Q: What does ωB97M-V//ωB97X-D3(BJ) give for gaseous InCl2(OSiMe3) (name: dichloro(trimethylsiloxo)indium)?
A: The In 5s share of the extra electron's orbital in the relaxed anion is 39 %, the In 5p share of the extra electron's orbital in the relaxed anion is 26 %, the Cl 3p share of the extra electron's orbital in the relaxed anion is 22 %, the O 2p share of the extra electron's orbital in the relaxed anion is 5 %, the share of the extra electron's orbital in the relaxed anion that lies outside the free atoms' occupied shells is 6 % and the root-mean-square radius of the extra electron's orbital in the relaxed anion is 2.1 Å.

Q: What does ωB97M-V//ωB97X-D3(BJ) give for gaseous InFCl (name: chlorofluoroindium)?
A: The In 5s share of the extra electron's orbital in the relaxed anion is 51 %, the Cl 3p share of the extra electron's orbital in the relaxed anion is 22 %, the In 5p share of the extra electron's orbital in the relaxed anion is 13 %, the F 2p share of the extra electron's orbital in the relaxed anion is 10 %, the share of the extra electron's orbital in the relaxed anion that lies outside the free atoms' occupied shells is 4 % and the root-mean-square radius of the extra electron's orbital in the relaxed anion is 2.1 Å.

Task: estimate the ωB97M-V//ωB97X-D3(BJ) result for gaseous [InBr3]2 (name: indium tribromide dimer).
Answer: In 5s share of the extra electron's orbital in the relaxed anion 41 %, Br 4p share of the extra electron's orbital in the relaxed anion 40 %, In 5p share of the extra electron's orbital in the relaxed anion 14 %, share of the extra electron's orbital in the relaxed anion that lies outside the free atoms' occupied shells 5 % and root-mean-square radius of the extra electron's orbital in the relaxed anion 2.4 Å

Q: What does ωB97M-V//ωB97X-D3(BJ) give for gaseous InMe(OSiH3) (name: methyl(siloxo)indium)?
A: The In 5s share of the extra electron's orbital in the relaxed anion is 32 %, the In 5p share of the extra electron's orbital in the relaxed anion is 29 %, the C 2p share of the extra electron's orbital in the relaxed anion is 25 %, the share of the extra electron's orbital in the relaxed anion that lies outside the free atoms' occupied shells is 5 % and the root-mean-square radius of the extra electron's orbital in the relaxed anion is 2.1 Å.